Calculated properties

Hf15Co (Cmmm, #65); SevenNet-0 (machine-learned potential); E_form 0.02 eV/atom
Ca3Ni8In (R3m), at 5 GPa; r²SCAN; lattice parameter along the a axis 4.910 Å; cell parameter along the c axis 24.19 Å; crystal density 6.950 g/cc; mean nearest-neighbour (NN) spacing 2.573 Å; minimum first-shell distance around Ni 2.415 Å; longest Ni bond length in the first coordination shell 2.495 Å
HfMnAu6 (C2/m, #12), [010] axis strained by +3.6%, remaining dimensions unchanged; HSE06; net magnetization 0.58 μ_B/atom
NiRu (Pm-3m, #221), keeping the NiCu lattice; r²SCAN; net magnetization 0.00 μ_B/atom
Mg2Ge3ZnS6 (P2/m), at 3 GPa; GGA-PBEsol; average DOS within approximately ±0.4 eV of the Fermi level 0.061 states/eV per atom
TaIrCuAl5 (P3m1, #156); HSE06 (remark: doubtful: it includes the strain energy of another functional's geometry); E_form -0.39 eV/atom
C18H16Cl2N4O2Te2 (P-1); r²SCAN+D3(BJ); cell volume per atom 11.8 Å³/atom
CaTiH6 (R-3m); M06-SX; calculated minimum direct energy gap 1.624 eV
MgGeTeO6 (P312, #149), keeping the CdGeTeO6 lattice; SevenNet-l3i5 (machine-learned potential); K0 71 GPa
La4SnPbO10 (P2/m), +4.5% uniaxial strain along [010], other dimensions held; LDA; calculated minimum direct energy gap 1.130 eV
Mo2WRu4Co (C2/m, #12); PET-OMat-S (machine-learned potential) (remark: without LO-TO splitting); highest phonon wavenumber at q = 0 (without LO–TO splitting) 222 cm-1
V7Cr6 (R-3m); r²SCAN; average DOS within approximately ±0.4 eV of the Fermi level 0.920 states/eV per atom
TiNbSi4 (F222, #22); r²SCAN; lattice parameter along the a axis 4.801 Å; b-axis length 8.320 Å; cell parameter along the c axis 8.584 Å; crystal density 4.904 g/cc; mean nearest-neighbour (NN) spacing 2.537 Å; minimum first-shell distance around Nb 2.585 Å
CaWMnP2 (I-4m2); PBEsol+DMFT; largest long-lived d-shell local moment in the paramagnetic state 2.218 Bohr magnetons; maximum short-time (τ = 0) d-shell moment 2.707 Bohr magnetons
ZrRuCoGa (F-43m, #216); HSE06; E_form -0.57 eV/atom
LiScTe2 (Pmma); SCAN+rVV10; calculated energy band gap 0.00 eV